First-principles data

Within r2SCAN+rVV10, a C atom (bonded to H and 2 N, and to 2 W of the surface) of intact adsorbed 1,2,4-triazole on clean W(110) surface (coverage 0.88 per nm²) is found to have a carbon–hydrogen bond length of 1.10 angstrom, a shortest C–N bond length of 1.43 angstrom, a length of the longest carbon–nitrogen bond of 1.50 angstrom, a minimum C–W bond distance to the substrate of 2.38 angstrom, a distance from C to the farthest surface W atom bonded to it of 2.43 angstrom and a Δz above the uppermost heavy atom of the adsorbate-free surface of 1.9 angstrom.
Within r2SCAN+rVV10, a C atom (bonded to 3 H and O) of intact adsorbed SiMe3(OMe) on bare Si(100), with buckled dimers (p(2×2)) (coverage 0.85 per nm²) (remark: at best metastable, as a reacted form is lower) is found to have a carbon–hydrogen bond length of 1.09 angstrom, a carbon–oxygen bond length of 1.47 angstrom and a Δz above the uppermost heavy atom of the adsorbate-free surface of 1.2 angstrom.